Computed values

When In2Sb2Te3Se3 (Pm) is calculated with HSE06+D3(BJ), the energy of formation is -0.33 eV per atom.
We ran PET-OMat-S (machine-learned potential) on GaLa₅ (Cmmm) and found that its energy of formation is -0.14 eV per atom.
When BeCd2ZnS4 (R3m) is calculated with optB86b-vdW (remark: doubtful: it includes the strain energy of another functional's geometry), the energy of formation is -0.79 eV per atom.
We ran optB86b-vdW on Nb2Hf2GeSi (P4mm) and found that its energy of formation is -0.32 eV per atom.
We ran optB88-vdW on AuAsO2 (P21/m) and found that its energy of formation is -0.68 eV per atom.
When AlGa₂ (C2/m) is calculated with PBEsol, the energy of formation is 0.00 eV per atom.
We ran mBEEF on AgAuHf₈Ir₂ (I4/mmm) and found that its energy of formation is -0.52 eV per atom.
We ran LDA on ordered GaP₀.₂₅As₀.₇₅ (Amm2) and found that its energy of formation is -0.35 eV per atom.